Task: estimate the GFN1-xTB (tight binding) result for Pb₅STe₂Se₂ in Imm2.
Answer: maximum phonon frequency at Γ (simulation cell) 260.3 cm-1

Q: What does PET-MAD-S 1.6 (machine-learned potential) give for PbGe₃Sn₈S₈Te₂Se₂ in Cm?
A: The maximum phonon frequency at Γ (simulation cell) is 242.3 cm-1.

Q: What does MACE-MPA-0 (machine-learned potential) give for SrCa₃Ge₂O₈ in Amm2?
A: The maximum phonon frequency at Γ (simulation cell) is 762.2 cm-1 and the mixing energy relative to Ca₂GeO₄ and Sr₂GeO₄ in the I4/mmm structure is 9.743 meV atom⁻¹.

Task: estimate the SevenNet-l3i5 (machine-learned potential) result for Sr₄Ta₃NbO₁₄ in Amm2.
Answer: maximum phonon frequency at Γ (simulation cell) 829.1 cm-1

Q: What does PBEsol give for K₅NaP₂ in P3m1?
A: The maximum phonon frequency at Γ (simulation cell) is 192.0 cm-1.

Q: What does PET-OMat-S (machine-learned potential) give for CaMgFe₆O₁₀ in Amm2?
A: The maximum phonon frequency at Γ (simulation cell) is 643.1 cm-1.

Task: estimate the PBEsol result for Sb₂Te₂O₇ in C2/m.
Answer: maximum phonon frequency at Γ (simulation cell) 705.6 cm-1

Task: estimate the MACE-MPA-0+D3(BJ) (machine-learned potential) result for AgAuB2O4 in C2.
Answer: maximum phonon frequency at Γ (simulation cell) 1116 cm-1